Relaxed structures from a DFT study of the etch step (*Ge)2(*GeH)Ge• + CH2F2(g) → (*Ge)2(*GeH)GeF + CH2F(g) (the dangling bond taking F from CH2F2) on Ge(100)-(2×1), with one H on each dimer atom

They can include metastable forms, forms that only their symmetry keeps from distorting, and reference structures, such as a clean host or a free molecule. Many lattices were held, and may come from another functional. Learned potentials proposed many of the starting structures, and made any amorphous part.

A slab (1 C, 2 F, 56 Ge and 25 H atoms, net moment 1 μB), relaxed in r2SCAN+rVV10 with the first 32 atoms held:
84
Lattice="11.3135 0 0 0 11.3135 0 0 0 27.5" pbc="T T F"
H 3.677 0.849 6.007
H 9.331 0.846 6
H 4.808 1.98 6.007
H 10.467 1.982 6
H 0.846 3.674 6
H 6.505 3.677 6.007
H 1.982 4.811 6
H 7.637 4.808 6.007
H 3.674 6.503 6
H 9.334 6.505 6.007
H 4.811 7.639 6
H 10.465 7.637 6.007
H 0.849 9.334 6.007
H 6.503 9.331 6
H 1.98 10.465 6.007
H 7.639 10.467 6
Ge 2.828 0 6.937
Ge 8.485 0 6.937
Ge 0 2.828 6.937
Ge 5.657 2.828 6.937
Ge 2.828 5.657 6.937
Ge 8.485 5.657 6.937
Ge 0 8.485 6.937
Ge 5.657 8.485 6.937
Ge 1.414 1.414 8.352
Ge 7.071 1.414 8.352
Ge 4.243 4.243 8.352
Ge 9.899 4.243 8.352
Ge 1.414 7.071 8.352
Ge 7.071 7.071 8.352
Ge 4.243 9.899 8.352
Ge 9.899 9.899 8.352
Ge 11.29 0.023 9.762
Ge 2.811 2.849 9.765
Ge 8.506 2.808 9.765
Ge 0.023 5.634 9.763
Ge 5.633 5.68 9.764
Ge 2.851 8.462 9.763
Ge 8.466 8.504 9.764
Ge 5.68 11.292 9.761
Ge 4.247 1.415 11.099
Ge 7.069 4.244 11.096
Ge 9.902 7.07 11.098
Ge 1.414 9.9 11.089
Ge 9.9 1.415 11.263
Ge 1.42 4.245 11.261
Ge 4.241 7.07 11.266
Ge 7.072 9.898 11.258
Ge 2.828 -0.001 12.457
Ge 5.667 2.83 12.472
Ge 8.485 5.648 12.466
Ge 0.005 8.485 12.46
Ge 0.007 2.83 12.72
Ge 2.83 5.657 12.735
Ge 5.657 8.485 12.724
Ge 8.485 11.31 12.721
Ge 1.497 1.334 14.016
Ge 6.998 1.486 14.025
Ge 4.329 4.174 14.037
Ge 9.828 4.318 14.02
Ge 7.137 6.985 14.024
Ge 1.334 7.154 14.026
Ge 9.981 9.82 14.013
Ge 4.163 9.983 14.017
Ge 5.127 0.529 15.285
Ge 3.36 2.3 15.278
Ge 7.973 3.345 15.281
Ge 6.191 5.125 15.324
Ge 10.775 6.194 15.276
Ge 9.007 7.961 15.27
Ge 2.296 9.025 15.279
Ge 0.526 10.789 15.277
F 2.824 5.66 16.599
H 5.499 0.139 16.735
H 2.97 2.665 16.731
H 8.376 2.948 16.722
H 11.131 5.81 16.734
H 8.634 8.344 16.722
H 2.68 8.675 16.736
H 0.146 11.168 16.73
C 2.652 5.947 17.926
H 1.862 6.697 18.016
F 3.815 6.47 18.393
H 2.441 5.014 18.455

A slab (1 C, 2 F, 56 Ge and 25 H atoms, net moment 1 μB), relaxed in r2SCAN+rVV10 with the first 32 atoms held:
84
Lattice="11.3135 0 0 0 11.3135 0 0 0 27.5" pbc="T T F"
H 3.677 0.849 6.007
H 9.331 0.846 6
H 4.808 1.98 6.007
H 10.467 1.982 6
H 0.846 3.674 6
H 6.505 3.677 6.007
H 1.982 4.811 6
H 7.637 4.808 6.007
H 3.674 6.503 6
H 9.334 6.505 6.007
H 4.811 7.639 6
H 10.465 7.637 6.007
H 0.849 9.334 6.007
H 6.503 9.331 6
H 1.98 10.465 6.007
H 7.639 10.467 6
Ge 2.828 0 6.937
Ge 8.485 0 6.937
Ge 0 2.828 6.937
Ge 5.657 2.828 6.937
Ge 2.828 5.657 6.937
Ge 8.485 5.657 6.937
Ge 0 8.485 6.937
Ge 5.657 8.485 6.937
Ge 1.414 1.414 8.352
Ge 7.071 1.414 8.352
Ge 4.243 4.243 8.352
Ge 9.899 4.243 8.352
Ge 1.414 7.071 8.352
Ge 7.071 7.071 8.352
Ge 4.243 9.899 8.352
Ge 9.899 9.899 8.352
Ge 11.29 0.024 9.762
Ge 8.506 2.808 9.766
Ge 2.808 2.851 9.764
Ge 0.02 5.635 9.761
Ge 5.633 5.68 9.763
Ge 2.85 8.463 9.765
Ge 8.464 8.505 9.763
Ge 5.678 11.294 9.76
Ge 4.245 1.416 11.096
Ge 7.069 4.245 11.096
Ge 9.899 7.069 11.096
Ge 1.411 9.9 11.093
Ge 9.9 1.414 11.266
Ge 1.413 4.244 11.26
Ge 4.24 7.067 11.265
Ge 7.07 9.901 11.256
Ge 2.828 0 12.458
Ge 5.657 2.833 12.467
Ge 8.484 5.656 12.469
Ge 0.001 8.484 12.461
Ge 0.004 2.831 12.727
Ge 2.819 5.658 12.729
Ge 5.655 8.49 12.719
Ge 8.484 11.308 12.724
Ge 1.494 1.329 14.02
Ge 6.993 1.489 14.019
Ge 4.293 4.15 14.027
Ge 9.827 4.325 14.027
Ge 7.163 7.022 14.025
Ge 1.328 7.152 14.026
Ge 9.983 9.819 14.02
Ge 4.161 9.98 14.016
Ge 6.207 5.108 15.222
Ge 5.132 0.522 15.283
Ge 3.358 2.279 15.292
Ge 7.979 3.335 15.288
Ge 10.787 6.188 15.296
Ge 9.028 7.961 15.296
Ge 2.302 9.012 15.282
Ge 0.533 10.781 15.284
F 2.825 5.634 16.474
H 5.518 0.14 16.73
H 2.975 2.648 16.742
H 11.158 5.81 16.747
H 8.637 8.348 16.739
H 2.691 8.646 16.732
H 0.151 11.166 16.732
H 8.323 2.986 16.754
F 5.789 5.535 16.891
C 2.954 5.684 17.817
H 3.386 6.606 18.184
H 3.097 4.715 18.279

A slab (1 C, 2 F, 56 Ge and 25 H atoms, net moment 1 μB), relaxed in r2SCAN+rVV10 with the first 32 atoms held:
84
Lattice="11.3135 0 0 0 11.3135 0 0 0 27.5" pbc="T T F"
H 3.677 0.849 6.007
H 9.331 0.846 6
H 4.808 1.98 6.007
H 10.467 1.982 6
H 0.846 3.674 6
H 6.505 3.677 6.007
H 1.982 4.811 6
H 7.637 4.808 6.007
H 3.674 6.503 6
H 9.334 6.505 6.007
H 4.811 7.639 6
H 10.465 7.637 6.007
H 0.849 9.334 6.007
H 6.503 9.331 6
H 1.98 10.465 6.007
H 7.639 10.467 6
Ge 2.828 0 6.937
Ge 8.485 0 6.937
Ge 0 2.828 6.937
Ge 5.657 2.828 6.937
Ge 2.828 5.657 6.937
Ge 8.485 5.657 6.937
Ge 0 8.485 6.937
Ge 5.657 8.485 6.937
Ge 1.414 1.414 8.352
Ge 7.071 1.414 8.352
Ge 4.243 4.243 8.352
Ge 9.899 4.243 8.352
Ge 1.414 7.071 8.352
Ge 7.071 7.071 8.352
Ge 4.243 9.899 8.352
Ge 9.899 9.899 8.352
Ge 11.289 0.023 9.763
Ge 8.505 2.808 9.768
Ge 2.809 2.851 9.765
Ge 0.023 5.634 9.762
Ge 5.633 5.68 9.765
Ge 2.852 8.462 9.763
Ge 8.466 8.504 9.765
Ge 5.68 11.291 9.761
Ge 4.246 1.415 11.096
Ge 7.068 4.247 11.1
Ge 9.901 7.069 11.099
Ge 1.414 9.899 11.089
Ge 9.898 1.415 11.266
Ge 1.416 4.244 11.262
Ge 4.244 7.072 11.267
Ge 7.071 9.898 11.26
Ge 2.828 0 12.452
Ge 5.667 2.829 12.472
Ge 8.485 5.649 12.472
Ge 0.003 8.487 12.46
Ge 0.002 2.832 12.725
Ge 2.828 5.66 12.732
Ge 5.657 8.488 12.73
Ge 8.482 11.31 12.727
Ge 1.497 1.334 14.009
Ge 6.995 1.49 14.032
Ge 4.323 4.172 14.034
Ge 9.826 4.322 14.029
Ge 7.142 6.994 14.034
Ge 1.332 7.156 14.028
Ge 9.982 9.819 14.019
Ge 4.161 9.988 14.016
Ge 5.122 0.534 15.288
Ge 3.351 2.298 15.28
Ge 7.968 3.349 15.29
Ge 6.19 5.128 15.316
Ge 10.782 6.189 15.293
Ge 9.015 7.959 15.283
Ge 2.294 9.031 15.28
Ge 0.525 10.795 15.28
H 2.778 5.566 16.625
H 5.495 0.145 16.737
H 2.952 2.665 16.725
H 8.362 2.958 16.732
H 11.165 5.807 16.74
H 8.638 8.347 16.731
H 2.675 8.678 16.735
H 0.149 11.175 16.73
C 3.145 5.875 17.612
H 3.948 6.617 17.563
F 3.602 4.777 18.273
F 2.105 6.394 18.32

A slab (1 C, 2 F, 56 Ge and 25 H atoms, net moment 1 μB), relaxed in r2SCAN+rVV10 with the first 32 atoms held:
84
Lattice="11.3135 0 0 0 11.3135 0 0 0 27.5" pbc="T T F"
H 3.677 0.849 6.007
H 9.331 0.846 6
H 4.808 1.98 6.007
H 10.467 1.982 6
H 0.846 3.674 6
H 6.505 3.677 6.007
H 1.982 4.811 6
H 7.637 4.808 6.007
H 3.674 6.503 6
H 9.334 6.505 6.007
H 4.811 7.639 6
H 10.465 7.637 6.007
H 0.849 9.334 6.007
H 6.503 9.331 6
H 1.98 10.465 6.007
H 7.639 10.467 6
Ge 2.828 0 6.937
Ge 8.485 0 6.937
Ge 0 2.828 6.937
Ge 5.657 2.828 6.937
Ge 2.828 5.657 6.937
Ge 8.485 5.657 6.937
Ge 0 8.485 6.937
Ge 5.657 8.485 6.937
Ge 1.414 1.414 8.352
Ge 7.071 1.414 8.352
Ge 4.243 4.243 8.352
Ge 9.899 4.243 8.352
Ge 1.414 7.071 8.352
Ge 7.071 7.071 8.352
Ge 4.243 9.899 8.352
Ge 9.899 9.899 8.352
Ge 11.29 0.024 9.762
Ge 2.81 2.849 9.766
Ge 8.508 2.807 9.765
Ge 0.024 5.633 9.763
Ge 5.633 5.68 9.763
Ge 2.851 8.462 9.763
Ge 8.464 8.504 9.764
Ge 5.68 11.291 9.762
Ge 4.246 1.413 11.099
Ge 7.069 4.244 11.094
Ge 9.901 7.07 11.097
Ge 1.414 9.9 11.089
Ge 9.901 1.415 11.265
Ge 1.418 4.242 11.263
Ge 4.239 7.068 11.265
Ge 7.071 9.897 11.26
Ge 5.668 2.829 12.468
Ge 8.487 5.646 12.465
Ge 0.003 8.487 12.458
Ge 2.827 11.311 12.458
Ge 0.005 2.829 12.728
Ge 2.825 5.659 12.735
Ge 5.652 8.485 12.724
Ge 8.486 11.309 12.724
Ge 1.497 1.331 14.019
Ge 6.997 1.487 14.025
Ge 4.323 4.169 14.031
Ge 9.829 4.323 14.028
Ge 7.141 6.992 14.021
Ge 1.325 7.153 14.024
Ge 9.982 9.819 14.017
Ge 4.159 9.979 14.02
Ge 5.129 0.526 15.281
Ge 3.362 2.293 15.279
Ge 7.97 3.348 15.283
Ge 6.191 5.127 15.307
Ge 10.78 6.191 15.291
Ge 9.012 7.956 15.272
Ge 2.293 9.015 15.283
Ge 0.528 10.787 15.283
F 2.733 5.633 16.525
H 5.507 0.142 16.732
H 2.979 2.656 16.733
H 8.361 2.963 16.73
H 11.138 5.82 16.746
H 8.624 8.341 16.72
H 2.675 8.647 16.738
H 0.149 11.174 16.732
C 2.979 5.467 17.861
H 3.895 4.879 17.97
H 3.028 6.455 18.326
F 1.939 4.774 18.394

A slab (1 C, 2 F, 56 Ge and 25 H atoms, net moment 1 μB), relaxed in r2SCAN+rVV10 with the first 32 atoms held:
84
Lattice="11.3135 0 0 0 11.3135 0 0 0 27.5" pbc="T T F"
H 3.677 0.849 6.007
H 9.331 0.846 6
H 4.808 1.98 6.007
H 10.467 1.982 6
H 0.846 3.674 6
H 6.505 3.677 6.007
H 1.982 4.811 6
H 7.637 4.808 6.007
H 3.674 6.503 6
H 9.334 6.505 6.007
H 4.811 7.639 6
H 10.465 7.637 6.007
H 0.849 9.334 6.007
H 6.503 9.331 6
H 1.98 10.465 6.007
H 7.639 10.467 6
Ge 2.828 0 6.937
Ge 8.485 0 6.937
Ge 0 2.828 6.937
Ge 5.657 2.828 6.937
Ge 2.828 5.657 6.937
Ge 8.485 5.657 6.937
Ge 0 8.485 6.937
Ge 5.657 8.485 6.937
Ge 1.414 1.414 8.352
Ge 7.071 1.414 8.352
Ge 4.243 4.243 8.352
Ge 9.899 4.243 8.352
Ge 1.414 7.071 8.352
Ge 7.071 7.071 8.352
Ge 4.243 9.899 8.352
Ge 9.899 9.899 8.352
Ge 11.289 0.024 9.763
Ge 2.809 2.849 9.765
Ge 8.506 2.807 9.766
Ge 0.022 5.634 9.762
Ge 5.633 5.681 9.764
Ge 2.851 8.462 9.762
Ge 8.465 8.504 9.765
Ge 5.681 11.291 9.763
Ge 4.245 1.413 11.099
Ge 7.068 4.245 11.096
Ge 9.9 7.069 11.099
Ge 1.413 9.898 11.087
Ge 9.898 1.414 11.266
Ge 1.414 4.242 11.261
Ge 4.242 7.073 11.265
Ge 7.073 9.898 11.263
Ge 5.667 2.829 12.47
Ge 8.485 5.646 12.471
Ge 0.002 8.487 12.458
Ge 2.827 11.308 12.454
Ge 0 2.829 12.726
Ge 2.822 5.662 12.726
Ge 5.655 8.489 12.728
Ge 8.485 11.31 12.73
Ge 1.491 1.326 14.008
Ge 6.994 1.49 14.032
Ge 4.318 4.178 14.026
Ge 9.826 4.32 14.034
Ge 7.142 6.995 14.03
Ge 1.328 7.154 14.022
Ge 9.985 9.817 14.021
Ge 4.158 9.982 14.021
Ge 5.12 0.535 15.286
Ge 3.349 2.3 15.262
Ge 7.962 3.352 15.291
Ge 6.182 5.132 15.311
Ge 10.785 6.189 15.294
Ge 9.016 7.956 15.281
Ge 2.299 9.015 15.285
Ge 0.531 10.785 15.286
H 5.487 0.163 16.742
H 2.936 2.674 16.703
H 8.344 2.963 16.738
H 11.17 5.813 16.742
H 8.632 8.346 16.727
H 2.686 8.631 16.732
H 0.152 11.175 16.733
H 4.356 4.384 18.344
F 2.432 4.317 18.894
H 3.747 2.818 19.073
C 3.716 3.911 19.097
F 4.104 4.333 20.33

A slab (1 C, 2 F, 56 Ge and 25 H atoms, net moment 1 μB), relaxed in r2SCAN+rVV10 with the first 32 atoms held:
84
Lattice="11.3135 0 0 0 11.3135 0 0 0 27.5" pbc="T T F"
H 3.677 0.849 6.007
H 9.331 0.846 6
H 4.808 1.98 6.007
H 10.467 1.982 6
H 0.846 3.674 6
H 6.505 3.677 6.007
H 1.982 4.811 6
H 7.637 4.808 6.007
H 3.674 6.503 6
H 9.334 6.505 6.007
H 4.811 7.639 6
H 10.465 7.637 6.007
H 0.849 9.334 6.007
H 6.503 9.331 6
H 1.98 10.465 6.007
H 7.639 10.467 6
Ge 2.828 0 6.937
Ge 8.485 0 6.937
Ge 0 2.828 6.937
Ge 5.657 2.828 6.937
Ge 2.828 5.657 6.937
Ge 8.485 5.657 6.937
Ge 0 8.485 6.937
Ge 5.657 8.485 6.937
Ge 1.414 1.414 8.352
Ge 7.071 1.414 8.352
Ge 4.243 4.243 8.352
Ge 9.899 4.243 8.352
Ge 1.414 7.071 8.352
Ge 7.071 7.071 8.352
Ge 4.243 9.899 8.352
Ge 9.899 9.899 8.352
Ge 11.289 0.024 9.762
Ge 2.809 2.85 9.765
Ge 8.506 2.809 9.766
Ge 0.022 5.634 9.763
Ge 5.633 5.68 9.764
Ge 2.851 8.463 9.764
Ge 8.465 8.504 9.764
Ge 5.68 11.29 9.761
Ge 4.247 1.414 11.095
Ge 7.067 4.245 11.097
Ge 9.9 7.07 11.098
Ge 1.412 9.901 11.089
Ge 9.899 1.415 11.264
Ge 1.418 4.246 11.262
Ge 4.239 7.068 11.267
Ge 7.07 9.896 11.259
Ge 2.827 0.001 12.454
Ge 5.661 2.832 12.47
Ge 8.481 5.65 12.468
Ge 0.004 8.485 12.459
Ge 0.005 2.832 12.723
Ge 2.828 5.658 12.736
Ge 5.654 8.484 12.728
Ge 8.481 11.312 12.723
Ge 1.497 1.336 14.015
Ge 6.993 1.491 14.025
Ge 4.325 4.174 14.037
Ge 9.823 4.319 14.022
Ge 7.135 6.989 14.033
Ge 1.333 7.156 14.027
Ge 9.98 9.821 14.011
Ge 4.16 9.984 14.016
Ge 5.124 0.53 15.283
Ge 3.358 2.3 15.278
Ge 7.964 3.351 15.285
Ge 6.182 5.128 15.326
Ge 10.773 6.195 15.274
Ge 9.009 7.963 15.275
Ge 2.292 9.03 15.28
Ge 0.523 10.793 15.275
F 2.903 5.686 16.589
H 5.498 0.142 16.732
H 2.969 2.66 16.731
H 8.366 2.95 16.724
H 11.132 5.807 16.73
H 8.645 8.347 16.728
H 2.676 8.685 16.739
H 0.143 11.173 16.726
C 2.655 5.959 17.907
H 1.806 6.646 17.96
H 2.493 5.012 18.43
F 3.754 6.569 18.423
